First-principles data

- Rb$_{3}$HoEr$_{2}$O$_{6}$ [C2/m, No. 12]: r2SCAN shifted to the HSE06 gap refractive index along c* at a wavelength of 589 nm 1.81, RI at 589 nm (along b) 1.87, index of refraction along a at a wavelength of 589 nm 1.87
- C$_{30}$H$_{15}$IN$_{9}$ [P1, No. 1]: r2SCAN+rVV10 carbon 2p occupation number per atom 2.6, occupied C 2p band center relative to the valence band maximum -5.84 eV, hydrogen 1s occupation number per atom 0.6, occupied H 1s band center relative to the valence band maximum -6.65 eV, nitrogen 2p occupation number per atom 3.4, occupied N 2p band center relative to the valence band maximum -4.39 eV